DFT results

Cr₂Rh₅ (001) [#15], 13.5 Å film by r2SCAN (remark: doubtful) -> surface energy 1.8 J/m^2
Sc2Cu2In [P4/mbm], (100) surface, 14.3 Å film by r2SCAN -> surface energy 1.6 J/m^2
SrPdAgSi2 [I-4m2], (100) surface, 4.3 Å film by vdW-DF3-opt2 (remark: doubtful: it includes the strain energy of another functional's geometry) -> surface energy 1.1 J/m^2
TiFeP (001) [#62], 10.1 Å film by r2SCAN (remark: doubtful) -> surface energy 2.2 J/m^2
Ti₂Mo₃ (112̄0) [#166], 13.2 Å film by BEEF-vdW (remark: doubtful: it includes the strain energy of another functional's geometry) -> surface energy 2.4 J/m^2
Y5AuSe4 [I4/m], (100) surface, 18.1 Å film by SevenNet-l3i5 (machine-learned potential) -> surface energy 0.6 J/m^2
MnFe2Ni3 [P4/mmm], (101) surface, 7.2 Å film by PET-OMat-S (machine-learned potential) -> surface energy 2.4 J/m^2
MgAl₂B₆ (101̄0) [#191], 9.1 Å film by MS-B86bl (remark: doubtful: it includes the strain energy of another functional's geometry) -> surface energy 2.8 J/m^2